[r2SCAN molecular dynamics] chlorinated monoclinic HfO2(-111), with 2.3 terminal Cl and 6.9 bridging Cl per nm², one impact of a neutral 50 eV Ar atom, incident along the normal, on a line that passes 0.48 Å from Cl 1.1 Å above the top and 1.72 Å from Hf 0.6 Å below the top, slab at 0 K, at the moment of the greatest force on the projectile (remark: one trajectory, not a mean): force on the incident particle = 59.3 eV/Å, internuclear distance between the projectile and the closest Cl atom = 1.41 Å, projectile depth d below the host's uppermost atom (d < 0 above it) = -2.20 Å, Ek(projectile) = 20.17 eV
[r2SCAN molecular dynamics] Cl-terminated Si(100)-(2×1) (one Cl per dimer atom), one impact of a neutral 50 eV Ar atom, incident at 30° from the normal, on a line that passes 1.64 Å from Cl 1.9 Å above the top and 1.67 Å from Si at the top, slab at 0 K, at the moment of the greatest force on the projectile (remark: one trajectory, not a mean): force on the incident particle = 34.4 eV/Å, internuclear distance between the projectile and the closest Si atom = 1.51 Å, Ek(projectile) = 11.43 eV